Computed values

Crystal & Symmetry & System & Method & Remark & Result \\
\hline
clean Pt(111) & - & O atom (bonded to H and C; donating an H bond to O) of intact adsorbed hexafluoroacetylacetone (enol), at a coverage of 0.94/nm² & PBEsol ΔSCF on r2SCAN+rVV10 geometries & its lab check passed, but had no case like this & O 1s binding energy (referenced to the Fermi level, calibrated to one measured line) 532.00 eV \\
bilayer of α-In2Se3-type Ga2Te3 (fourfold side down) on α-In2Se3-type Ga2Te3 (fourfold side up) midway between AcBbA BaAcB and AcBbA CbBaC stacking & - & registry given bottom first, anions in caps & LDA & not checked against measurements; rough, as the gap is nearly or fully closed; a layer's own planes slip at some shifts, so it may keep its form only by symmetry; a layer's own planes begin to slip between the stable stackings & energy relative to AcBbA BaAcB stacking 19.48 meV per unit cell \\
one adsorbed nickel atom at a step with a triangular microfacet (B type) on the (0001) surface of zirconium & - & - & RPBE & the same calculation in r2SCAN+rVV10 missed its lab check on metal adatoms; the adatom is metastable, as it's lower once it enters or rearranges the surface; the program warned about an electronic state; the slab's magnetism may be an artefact & atomic adsorption energy at the ascending step edge, relative to the free atom (negative if bound) -4.739 eV \\
reaction ScCp2Cl* → ScCpCl* + (Cp)* on Al/Sc-terminated Al3Sc(111) precovered with 10.3 H per nm² & - & in-plane cell area 2.03 nm² & RPBE//rev-vdW-DF2 & DFT didn't follow the whole path; the reactant is unbound in this method, so this means little & transition-state energy relative to the adsorbed reactant 1.41 eV \\
hydroxylated α-Al$_{2}$O$_{3}$(0001) (15.3 bridging OH/nm²) & - & band of the skeletal bend at CH bonded to two C and Ru (2 modes per cell) at the reacting site after the step Ru(chd)(CO)3 → Ru(chd)(CO)2* + CO (chd = 1,3-cyclohexadiene), in-plane cell area of 1.4 nm² & PBEsol & such values missed their lab check in r2SCAN+rVV10; the product may have lower forms & intensity-weighted harmonic frequency ΣI_iω_i/ΣI_i 587 cm-1 \\
In-O bond breaking by aqueous H$_{2}$O$_{2}$ in the In(OH)$_{2}$(H$_{2}$O)-OSi(OH)$_{3}$ cluster model of In silicate without splitting the etchant's O-O bond & - & microsolvated by 3 extra waters, 1 mol/L etchant, metal binds the entering ligand first & B3LYP-D4/C-PCM & this method missed its lab check; a structure keeps a stray imaginary mode; the metal has fewer neighbors than in many solids, so may react far more easily than its film; the metal may hold too few waters; ωB97M-V's barriers on metals are below measured ones; forms with a further bridge, which can be much lower, were left out & ΔG at 25 °C from the lower to the upper of the two points defining the ωB97M-V barrier 36.8 kJ/mol \\
alpha-TeO$_{2}$ & - & substitutional Gd impurity at the Te site (GdTe) & DD-RSH-CAM & this method missed its lab check & most positive thermodynamically stable charge state 3 e; lower limit of the stable charge states -1 e \\
As DB (backed by 2 Ga) near the Al$_{2}$O$_{3}$/GaAs(001) interface (As-terminated GaAs) & - & 0.7 Å into the GaAs from interface 1, the upper As-terminated (001) face of GaAs against Al2O3, total charge 0, reaction: among the atoms of As• + HCl, a step that breaks Cl-H and forms As-H and Al-Cl & r2SCAN+rVV10 & one path at one site in one model; a more direct path may be much lower; not checked against measurements & transition-state energy relative to the isolated neutral dangling bond and gas-phase HCl 0.45 eV \\
ZB GaAs & - & vacancy–C defect pair (VAs–CAs), charge +1, spin 1/2, about Cs symmetry, nucleus: Ga with 3 As at 2.44 to 2.45 Å, with the most spin & PBEsol on HSE06 geometries & this charge is never the stable one & N↑ − N↓ in the atom's Voronoi cell 0.308 electrons \\
(110)-oriented Si with a HfO$_{2}$/SiO$_{2}$ stack on top & - & Si dangling bond (backed by three Si, a centre of the Pb family) near the interface, 0.8 Å into the Si from interface 4, the lower (110) face of Si against SiO2, total charge 0, reaction: Si• + H2 → Si-H + H & HSE06 & one path at one site in one model; the released atom ends up bonded, not free; this method missed its lab check & ΔE$_{IS}$ vs. DB⁰ + H$_{2}$(g) 0.31 eV; transition-state energy relative to the isolated neutral dangling bond and gas-phase H$_{2}$ 0.93 eV; E$_{FS}$ − E(DB⁰) − E(H$_{2}$, gas) 0.27 eV \\
a-InGaZnO$_{4}$ (6.9 OH/nm²) & - & reaction O-ZnMe* + H2O → O-Zn(OH)* + CH4 (co-reactant's ligand exchange; following O-H* + ZnMe2 → O-ZnMe* + CH4; the grafted Zn is bonded to two O of the surface), in-plane supercell area of 1.16 nm² & r2SCAN+rVV10 & this method missed its lab check on barriers; a lower path may exist; one patch of a glass that a learned potential made; the barrier may be largely the molecule's release from another site & intrinsic activation energy (adsorbed state to transition state) 1.36 eV; transition-state energy relative to the separated reactants 0.31 eV; reverse activation barrier E$_{a}$,r with respect to the adsorbed products 1.02 eV \\
layered hexagonal (held flat) GaN with Ca on 8.33% of the cation sites and Hf on 8.33% of the cation sites & - & clamped to the wurtzite phase's (0001) plane at +2% biaxial strain, one quasi-random Ga40Ca4Hf4N48 cell & r2SCAN+rVV10 & - & volume per cation site 23.10 Å³; c-to-a ratio 1.448; σ$_{∥}$ (mean in-plane stress, tensile positive) -8.5 GPa \\
diamond cubic Si & Fd-3m & Au on Si's site next to Sn on Si's site, charge +1, spin 1, about C3v symmetry, nucleus: Si with 4 Si at 2.35 to 2.36 Å, 5.94 Å from the atom with the most spin, mean of 6 alike & HSE06 & the ground state is unsure; the isotropic part lacks core polarization & Si-29 contact hyperfine constant -7.58 MHz; A$_{dip}$(²⁹Si) (A∥ = A$_{iso}$ + 2A_dip) -2.27 MHz \\
Ru-for-Al substitution at the NiAl(110)‖w-AlN(000$\bar{1}$) (N-terminated) coincidence interface & - & Γ = 1/0.93 atoms/nm², 8:11 interface supercell, twisted by 12.4°, AlN lattice strained 3.7% and -2.7% & PBEsol & the same calculation in r2SCAN missed its lab check; an idealized interface, with no sites tried inside the AlN; the conductor would break within itself first & Rice-Wang embrittlement energy per solute atom, signed negative for embrittlers and positive for cohesion enhancers, solute ending up on the NiAl fracture surface 0.10 eV \\
hexagonal GaN & - & substitutional Cu impurity at the Ga site (CuGa), neutral defect with 2 unpaired electrons, directionally averaged & HSE06 (partly with r2SCAN force constants) + T-matrix and Boltzmann transport & the same calculation in r2SCAN missed its lab check; leaves out scattering by the defect's spin or reorientation; rough, as its electronic state depends on the k-points & lattice thermal conductivity at 300 K for a defect concentration of 1 × 10¹⁷ cm⁻³ 238 W/(m·K); lattice component of the thermal conductivity at 300 K with 1 × 10¹⁸ defects per cm³ 234 W/(m·K); phonon thermal conductivity at 300 K and a defect density of 1 × 10¹⁹ cm⁻³ 204 W/(m·K); lattice thermal conductivity at 300 K for a defect concentration of 1 × 10²⁰ cm⁻³ 108 W/(m·K) \\
reaction Rh(cod)(Cp)* → Rh(cyclo[CCHCHCHCH])(cod)* + H* on Rh(111) precovered with 7.6 CO per nm² & - & 1.57 nm² cell, cod: 1,5-cyclooctadiene & RPBE//rev-vdW-DF2 & the reactant is unbound in this method, so this means little & transition-state energy relative to the adsorbed reactant 0.90 eV \\
zinc telluride (ZnTe) & F$\bar{4}$3m & sheared along [1$\bar{1}$0] on (111), cell otherwise free to relax & HSE06 on r2SCAN geometries & on a coarse k-mesh that may miss the band edges & bandgap at the r2SCAN peak stress 0.54 eV \\
amorphous Al2O3 on amorphous In3GaZn2O8 & - & Al atom (bonded to 5 O at 1.73 to 2.01 Å; 3.6 Å from the defect's centre; 2.1 Å into the amorphous Al2O3 from the interface) at an O vacancy with added S (charge +6; 1.1 Å into the amorphous In3GaZn2O8 from the interface) in a stack & PBEsol ΔSCF on HSE06 geometries & atoms' shifts narrowly missed their lab check; one small model of the interface; includes a wider rearrangement of the stack; an unsure alignment; atoms move off their sites; the passivant doesn't stay bonded at the defect; the frozen core made Al's shifts 12% off in test molecules & Al 2p core-level shift with respect to the mean binding energy in the interior of a-Al$_{2}$O$_{3}$ without the defect 2.05 eV; initial-state (IS) core-level shift ΔE$_{IS}$ of Al 2p, with the mean binding energy inside the defect-free amorphous Al$_{2}$O$_{3}$ taken as zero 2.05 eV; final-state shift ΔE$_{FS}$(Al 2p) vs. the mean line inside a-Al$_{2}$O$_{3}$ without the defect 0.00 eV \\
pristine ($\bar{1}$11) facet of monoclinic-phase ZrO$_{2}$ & - & ordered monolayer of C6H6O (R-OH → RO* + H*, R = phenyl, H* on a surface anion), packing density 2.25 molecules/nm², 1 per supercell & rev-vdW-DF2 & this kind of calculation missed its lab check & monolayer thickness (top atom of the uncoated surface to top atom of the molecules, excluding H) 2.9 angstrom \\
antipolar orthorhombic (Pbca) Hf$_{0.5}$Zr$_{0.5}$O$_{2}$ doped with 12.5 cat.% Cr, charge-compensated by oxygen vacancies on 3.12% of the O sites & - & cell and ions relaxed to zero stress, single Hf$_{14}$Zr$_{14}$Cr$_{4}$O$_{62}$ SQS cell & r2SCAN+rVV10 & - & ECN of Cr 5.7; average length of bonds to Cr 2.028 angstrom; ECN of Hf 6.6; average length of bonds to Hf 2.119 angstrom; ECN of Zr 6.7; average length of bonds to Zr 2.141 angstrom \\
wurtzite AlN & - & Be–Be defect pair (BeAl–BeAl), charge -1, spin 1/2, about Cs symmetry, nucleus: N with 1 Be at 1.73 Å and 3 Al at 1.88 to 1.90 Å, 3.29 Å from the atom with the most spin, mean of 2 alike & HSE06 & - & isotropic hyperfine parameter A$_{iso}$ of ¹⁴N 2.11 MHz; ¹⁴N anisotropic hyperfine constant b (A∥ = a + 2b) 1.10 MHz; ¹⁴N nuclear quadrupole coupling constant -0.36 MHz; EFG asymmetry (V$_{xx}$ − V$_{yy}$)/V$_{zz}$ 0.77; N↑ − N↓ in the atom's Voronoi cell 0.018 electrons; s-orbital spin population in the atom's PAW sphere 0.001 electrons \\
bare tetragonal SrTiO3(001), SrO-ended & - & ordered monolayer of the sulfonic acid C12H26O3S (R-SO3H → RSO3* + H*, R = dodecyl, H* on a surface anion), 3.3 molecules per nm², 1 per cell & rev-vdW-DF2 & - & N$_{gauche}$ in the tails 0 per cell; avg. no. of bonds to substrate 4 per molecule; mean bond length between adsorbate O and surface Sr 2.75 angstrom \\
titanium-doped Hf$_{0.5}$Zr$_{0.5}$O$_{2}$, orthorhombic, space group Pbcn (No. 60), 12.5% cation-site doping & - & epitaxially strained to the (001) plane of the polar phase at -2% biaxial strain, in its own lowest-energy orientation, single Hf$_{14}$Zr$_{14}$Ti$_{4}$O$_{64}$ SQS & r2SCAN & not checked against measurements & shortest pseudocubic lattice parameter 4.909 angstrom; intermediate pseudocubic lattice parameter 5.161 angstrom; max(a$_{pc}$, b$_{pc}$, c$_{pc}$) 5.693 angstrom \\
gaseous NiCl(NH2) & - & name: amidochloronickel & binary-encounter-Bethe (BEB) theory on Hartree-Fock orbitals with an ωB97M-V threshold & not checked against measurements; its ionization threshold is unsure & σ$_{ion}$ (total, electron impact, 10 eV) 0.0137 Å²; σ$_{ion}$ (total, electron impact, 12 eV) 0.210 Å² \\
ordered AlSb$_{0.5}$As$_{0.5}$ & P$\bar{4}$m2 & substitutional Sn impurity at the Al site (SnAl), chemically ordered alloy & r2SCAN+rVV10 with HSE06 band edges & this method missed its lab check & most positive thermodynamically stable charge state 1 e; lower limit of the stable charge states 0.00 e \\
P-doped silica glass (PSG, atomic P/Si = 1/8, Si$_{32}$P$_{4}$O$_{74}$ supercell) & - & reaction P-O + H2S → P-SH + H-O of one molecule with one P-O bond, for cleavage of one typical 1.56 Å bond between the P under attack (bound to 4 O) and the departing O (bound to 1 P and 1 Si, bond angle 153°) & r2SCAN+rVV10 & the glass is a bond-switching model; other bonds change too; the highest of 2 saddles; a higher saddle may lie on the way & ΔE$_{ZPE}$ at the TS (vs. free gas + empty glass) 0.10 eV \\
CH$_{3}$N(C)CH$_{2}$CN(CH)CH$_{3}$(ads) → CH$_{3}$N(C)CH$_{2}$CNCH$_{3}$(ads) + CH(ads) on Co(0001) & - & - & rev-vdW-DF2 & not checked against measurements & ΔE of reaction with adsorbates at infinite separation -0.78 eV \\
gas-phase ligand exchange SiBr4 + Al(N(CH3)2)3 → SiBr3N(CH3)2 + Al(N(CH3)2)2Br & - & - & transition-state theory with Eckart tunneling on ωB97M-V//ωB97X-D3(BJ) & not checked against measurements & log10(k$_{∞}$/k$_{coll}$) at 100 °C -7.6; log10(k$_{∞}$/k$_{coll}$) at 200 °C -7.3; log10(k$_{∞}$/k$_{coll}$) at 300 °C -7.2; log10(k$_{∞}$/k$_{coll}$) at 400 °C -7.0 \\
the aqueous cleavage of the B-O bond of [B(OH)F2-OSiH3]⁻ (a cluster model of borosilicate glass) by HF with H3O⁺ & - & 3 further explicit waters, etchant at 1 mol/L, its parts already together, dissociative path & ωB97M-V/SMD//B3LYP-D4 & this method missed its lab check & overall free-energy barrier ΔG‡ (25 °C, largest climb from the reactants or any earlier minimum) 50.7 kJ/mol; common logarithm of the transition-state theory (TST) rate per bond per second with 1 molar pre-associated etchant at 25 °C 3.9 \\
dehydrated amorphous SiO$_{2}$ with strained, exposed Si sites and 1.4 free OH/nm² & - & O atom (bonded to C and Si; accepting an H bond from O; one of 3 alike) of intact adsorbed (3-aminopropyl)triethoxysilane, at a coverage of 0.69/nm² & r2SCAN+rVV10 & one small patch, and a learned potential made the glass; the surface is metastable, as it has a lower form & d_O-C 1.45 angstrom; d_O-Si 1.65 angstrom; H···acceptor distance of the hydrogen bond accepted from O 1.80 angstrom; height z (z = 0 at the top heavy atom of the adsorbate-free surface) 0.3 angstrom \\
amorphous Ga-Zn oxide (Ga:Zn = 2:1) & - & Zn atom (bonded to 3 O and 1 H; to 4 O without the defect; 2.06 Å from the defect) at an O vacancy holding one H (charge +1; as H on metal; the missing O was bonded to 2 Ga and 1 Zn; nearest metals Ga at 1.8 Å, Zn at 2.1 Å, Ga at 2.7 Å, Ga at 3.6 Å and Ga at 3.6 Å) & LAK on r2SCAN geometries & such values missed their lab check; a learned potential made the glass & ⁶⁷Zn NQCC (C_Q) 40.4 MHz \\
amorphous 5:1:3 indium-gallium-zinc oxide & - & Ga atom (with a share of the trapped electrons; neighbours O at 1.81, 1.86 and 1.89 Å; nearest metal In at 2.66 Å; 2.52 Å from the defect) at an O vacancy holding one H (charge -1; as H on metal; the missing O was bonded to 1 In, 1 Ga and 1 Zn; nearest metals Zn at 1.5 Å, In at 2.1 Å, Ga at 2.5 Å, Zn at 3.3 Å and Zn at 3.4 Å) & r2SCAN ΔSCF & not checked against measurements; a learned potential made the glass; it may ionize in a larger cell; metals trap two of the electrons, and in HSE06 such forms are almost never as stable as charge +1; without the cell's charged background, about 0.2 eV higher per unit of positive charge & Ga 2p binding energy relative to the average for gallium in the defect-free film -0.74 eV \\